clean Ta(110), surface Ta atom (bonded to 2 H and 10 Ta; level with the adsorbate-free surface's top heavy atom; one of 2 alike) beside reacted AsH3 (split into As (on Ta) and 3 × H (on Ta)), adsorption density 0.81 nm⁻² / r²SCAN+rVV10 (remark: other products may be lower) / shortest Ta–H bond length: 2.00 Å / longest Ta–H bond length: 2.02 Å / shortest Ta–Ta bond length: 2.79 Å / maximum Ta–Ta bond length: 3.28 Å